Within r²SCAN+rVV10, the (140) surface of K2S (Amm2) is found to have a semilocal ionisation potential IP = E_vac − E_V of 2.90 eV and an EA (semi-local DFT) of 0.18 eV.

Ba1 K1 Mo1 O6 Sc1(110) surface (P4₂/mmc) was studied in r²SCAN, where its surface energy γ equals 1.0 J/m2.